Calculations on C16H28N2NiO8 (space group P-1, triclinic) with r2SCAN+rVV10 shifted to the HSE06 gap yield a refractive index at long wavelengths of 1.60, an electronic permittivity of 2.56, a refractive index at 589 nm of 1.61, a birefringence at long wavelengths of 0.071, a birefringence at 589 nm of 0.075 and a Abbe number of 73.
With r2SCAN+rVV10 shifted to the HSE06 gap, we obtain for Rb2AcNpSe4 (space group P2/m) a refractive index at long wavelengths of 2.22, an electronic permittivity of 4.94, a refractive index at 589 nm of 2.45, a birefringence at long wavelengths of 0.210, a birefringence at 589 nm of 0.499 and an onset of direct absorption at 1 per μm of 2.05 eV.
With r2SCAN shifted to the HSE06 gap, we obtain for potassium samarium yttrium oxide (K2SmYO4) (space group P2/m, monoclinic) a refractive index at long wavelengths of 1.81, an electronic permittivity of 3.28, a refractive index at 589 nm of 1.84, a birefringence at long wavelengths of 0.077, a birefringence at 589 nm of 0.083 and a Abbe number of 40.
Calculations on BaSb(PO4)2 (space group P-3, trigonal) with r2SCAN shifted to the HSE06 gap yield a refractive index at long wavelengths of 1.84, an electronic permittivity of 3.38, a refractive index at 589 nm of 1.85, a birefringence at long wavelengths of 0.089, a birefringence at 589 nm of 0.063 and an onset of direct absorption at 1 per μm of 1.42 eV.